Calculated properties

Q: What does r²SCAN give for Ga on Hf's site near the interface of amorphous HfO2 on amorphous In3GaZn2O8 (0.1 Å into the amorphous In3GaZn2O8 from interface 1, at a site bonded to 6 O) (remark: one site in one model; shallow levels aren't counted)?
A: The stable charge with the Fermi level at the VBM of amorphous In3GaZn2O8 is 1 e and the stable charge with the Fermi level at the CBM of amorphous In3GaZn2O8 is -1 e.